Simulation summary

| compound | system | functional | maximum PM-phase persistent d-shell moment [μB] | largest instantaneous d-shell magnetic moment [μB] | quasiparticle mass enhancement |
|---|---|---|---|---|---|
| MoRu2 | thin (0001)-oriented layer, approximately 13 Å thick, with Co on the outermost Ru sites | PBEsol+DMFT | 0.579 | 1.763 | 1.656 |